At the r2SCAN (CP2K, relaxed, spin orbit: False, test path: True) level, arsenic diffusing via Si⁰–Si³⁺–O at the SiO2/Si(110) interface strained by -1.2% (model A, entry 43: d(Si–Si) = 2.37 Å, ∠Si–O–Si = 145°) shows an energy change ΔE of the diffusion jump of 1.48 eV and a migration energy of 2.94 eV.
At the PET-MAD (a learned potential) level, boron diffusing along the Si²⁺–O–Si⁴⁺ bridge (across site 21, ∠Si–O–Si = 150°) in Si(001)/SiO2 interface model B shows an energy change ΔE of the diffusion jump of 0.123 eV and a migration energy of 1.10 eV.
According to HSE06 hybrid DFT, carbon diffusing via Si⁰–Si³⁺–O at the SiO2/Si(110) interface strained by -2.5% (model A, entry 62: d(Si–Si) = 2.34 Å, ∠Si–O–Si = 150°) has an energy change ΔE of the diffusion jump of 3.49 eV and a migration energy of 3.73 eV.
At the PET-MAD (a learned potential) level, S hopping along Si¹⁺-O-Si³⁺ at a Si(110)/SiO2 interface, model C (across 27: Si-O-Si 143°) at +5.0% strain shows an energy change ΔE of the diffusion jump of 0.426 eV and a migration energy of 1.73 eV.
At the PET-MAD (a learned potential) level, O hopping along O-Si⁴⁺-O in amorphous SiO2, model G (around 70: Si-O-Si 132° and 141°) shows an energy change ΔE of the diffusion jump of 1.16 eV and a migration energy of 1.44 eV.
According to PET-MAD (a learned potential), lithium diffusion via Si⁰–Si²⁺–O in Si(001)/SiO2 interface model A (entry 20, d(Si–Si) = 2.36 Å, ∠Si–O–Si = 139°) with charge q = +1 has an energy change ΔE of the diffusion jump of -1.16 eV and a migration energy of 0.195 eV.
According to PET-MAD (a learned potential), Si hopping along Si¹⁺-NH(for O)-C(for Si²⁺) at a Si(110)/SiO2 interface, model A (across 10: Si-O-Si 139°) has an energy change ΔE of the diffusion jump of -0.988 eV and a migration energy of 0.45 eV.
According to PET-MAD (a learned potential), O hopping along Si⁴⁺-CH2(for O)-Si⁴⁺ in amorphous SiO2 with an oxygen vacancy (across 40: Si-O-Si 150°) has an energy change ΔE of the diffusion jump of 0.110 eV and a migration energy of 1.08 eV.
According to PET-MAD (a learned potential), N hopping along Ge(for Si¹⁺)-B(for O)-Ge(for Si³⁺) at a Si(001)/SiO2 interface, model B (across 31: Si-O-Si 167°) at +10.0% strain has an energy change ΔE of the diffusion jump of -0.596 eV and a migration energy of 1.84 eV.
At the HSE06 hybrid DFT level, S hopping along Ge(for Si¹⁺)-Po(for O)-Ge(for Si⁴⁺) at a Si(111)/SiO2 interface, model C (across 30: Si-O-Si 144°) shows an energy change ΔE of the diffusion jump of 0.273 eV and a migration energy of 1.06 eV.
At the HSE06 (VASP, on relaxed structures) level, C hopping along NH(for O)-Si⁴⁺-O at a Si(001)/SiO2 interface, model A (around 25: Si-O-Si 148° and 114°) shows an energy change ΔE of the diffusion jump of 1.58 eV and a migration energy of 4.39 eV.
According to PET-MAD (a learned potential), Ge hopping along Si⁰-Si³⁺-O at a Si(001)/SiO2 interface, model A (entry 25: Si-Si 2.34 Å, Si-O-Si 140°) has an energy change ΔE of the diffusion jump of -0.266 eV and a migration energy of 1.38 eV.
At the PET-MAD (a learned potential) level, Si hopping along Si⁰-Si²⁺-O at a Si(110)/SiO2 interface, model D (entry 40: Si-Si 2.34 Å, Si-O-Si 140°) shows an energy change ΔE of the diffusion jump of 0.200 eV and a migration energy of 0.978 eV.
At the PET-MAD (a learned potential) level, the elementary diffusion step of nitrogen along an O-Si⁴⁺-O linkage in amorphous SiO2 (structure C, around site 33, Si-O-Si bridging angles 126° and 155°) shows an energy change ΔE of the diffusion jump of 0.358 eV and a migration energy of 1.85 eV.
At the PET-MAD (a learned potential) level, Sn hopping along O-Si⁴⁺-O in amorphous SiO2, model G (around 77: Si-O-Si 133° and 142°) shows an energy change ΔE of the diffusion jump of 0.160 eV and a migration energy of 2.45 eV.
According to PET-MAD (a learned potential), Na hopping along Si⁰-Si²⁺-O at a Si(001)/SiO2 interface, model A (entry 9: Si-Si 2.36 Å, Si-O-Si 138°) has an energy change ΔE of the diffusion jump of -2.50 eV and a migration energy of 0.762 eV.